DFT results

SnSi$_{6}$C$_{7}$ (space group R3m, no. 160), -1.5% axial strain in the [11$\bar{2}$0] direction | PBE | orientationally averaged effective hole mass (harmonic average): 0.609 m_0 | strain energy: 3.311 meV per atom | uniaxial stress (tension positive): -6.253 GPa
SrAlSn (space group P6$_{3}$/mmc, no. 194) | MACE-MPA-0 (machine-learned potential) | formation energy per atom: -0.45 eV/atom
CaMg2Br6, sheet | HSE06 | VBM depth below vacuum: 8.17 eV
PbSnS$_{2}$, 2D sheet, biaxial strain ε$_{∥}$ = +0.75% | PBEsol | orientationally averaged effective hole mass (harmonic average): 0.429 m_0
RhCu$_{2}$Al$_{6}$ (space group C2/m, no. 12), +1% axial strain in the [100] direction | PET-OMat-S (machine-learned potential) | volume: 16.6 Å3/atom
rock salt cadmium(II) selenide | PBEsol (remark: doubtful) | density of states within about 0.2 eV of the Fermi energy: 0.168 states/eV per atom
violarite (FeNi$_{2}$S$_{4}$) (space group Fd$\bar{3}$m, no. 227) | WC (remark: doubtful: it includes the strain energy of another functional's geometry) | formation energy per atom: -0.49 eV/atom
Ni6GeSi (space group P4/mmm), +1% biaxial strain in the (001) plane | PBE (remark: doubtful: the average over energy may be far from the value at the Fermi level itself, and can even change the other way) | density of states within about 0.2 eV of the Fermi energy: 0.472 states/eV per atom